Simulation summary

| crystal | symmetry | method | remark | total magnetic moment per atom [μB per atom] |
|---|---|---|---|---|
| La2NiGa | P21/m | r2SCAN+rVV10 | - | 0.00 |
| MnCo3Ga2 | Cmmm, No. 65 | r2SCAN | - | 0.00 |
| NaSb | P2_1/c, No. 14 | r2SCAN | - | 0.00 |
| Ca2NbO4 | Pbam | r2SCANh | - | 0.00 |
| VNi | P4/mmm | r2SCAN | - | 0.00 |
| TiIrSb | P4/nmm, No. 129 | r2SCAN | - | 0.00 |
| Y3VO6 | R-3 | HSE06 | the magnetic order is undecided | 0.20 |
| Fe32O35 | P1 | r2SCAN+U | - | 0.00 |